Simulation summary

r2SCAN+rVV10 predicts that rhombohedral K4Zn3Sb3 (R3m) has a bulk modulus of 22 GPa.